r2SCAN meta-GGA predicts that an In atom (with a share of the trapped electrons; neighbours O at 2.26, 2.41, 2.52 and 2.54 Å; nearest metal In at 3.18 Å; 2.66 Å from the defect) at interstitial H (charge -1; as a hydroxyl; nearest metals Zn at 2.6 Å, In at 2.7 Å, In at 2.7 Å, In at 2.7 Å and In at 2.9 Å) in amorphous InGaZnO4 (cooled at 270 K/ps) (remark: such values missed their lab check, which had only other elements; a learned potential made the glass; it may ionize in a larger cell; metals trap two of the electrons, and in HSE06 such forms are almost never as stable as charge +1) has a C_Q (e²qQ/h) of ¹¹⁵In of -198 MHz and a quadrupole asymmetry parameter η of 0.43.